Q: What does r²SCAN and r²SCAN+rVV10 give for Al(OH)2Br·2H2O [C2/c]?
A: The frequency of the highest polar LO mode is 3756 cm-1.

Q: What does r²SCAN give for Cu2Sb-type MnAlGe [P4/nmm]?
A: The B0 is 109 GPa.

Task: estimate the r²SCAN+rVV10 result for In2SiTe [I-42d] (at 300 K).
Answer: κL,a 6.5 W/(m·K), lattice contribution to the b-axis thermal conductivity 6.5 W/(m·K) and lattice thermal conductivity along [001] 5.4 W/(m·K)

Task: estimate the r²SCAN result for monoclinic NaCaSiO3(OH) [P21] (T = 300 K).
Answer: a-axis lattice thermal conductivity of a single 100 nm grain 1.9 W/(m·K), κL ∥ b (within one 100 nm grain) 3.2 W/(m·K) and c-axis lattice thermal conductivity of a single 100 nm grain 2.0 W/(m·K)